Simulation summary

AgInSe2 (space group I41/amd) by DFT-r2SCAN -> crystallographic density D_x 6.985 g/cm3, mean nearest-neighbour distance 2.759 Å, a 5.616 Å, c lattice constant 11.47 Å, shortest distance between silver and a neighbouring atom 2.811 Å; vs measured: AgInSe2 (chalcopyrite, I-42d): density 5.81 g/cm³ (X-ray)
CsTlClF2 (space group Imm2) by DFT-PBE (remark: without LO-TO splitting) -> highest phonon wavenumber at q = 0 (without LO–TO splitting) 355 cm^-1
TiSiC2 (space group Cm), at 1.5 GPa by DFT-PBE -> a 36.76 Å, b-axis lattice constant 3.200 Å, c lattice constant 5.592 Å, crystallographic density D_x 3.537 g/cm3, mean nearest-neighbour distance 1.926 Å, minimum first-shell distance around Ti 1.977 Å
Ti5ZrN6 (space group P-3m1) by PET-OMat-S (machine-learned potential) -> bulk elastic modulus 265 GPa
CdZnAsCl (space group P3m1) by PET-MAD-S 1.6 (machine-learned potential) (remark: doubtful: it includes the strain energy of another functional's geometry) -> formation energy -0.59 eV atom⁻¹
ZrTiO4 (space group P21/m) by PET-OMat-S (machine-learned potential) -> average volume per atom 11.2 A^3/atom
Pb3HfTi2O9 (space group Pmm2) by MACE-MPA-0 (machine-learned potential) -> formation energy -2.55 eV atom⁻¹
PdNi6CuIn4 (space group Pmm2) by DFT-PBE -> formation energy -0.03 eV atom⁻¹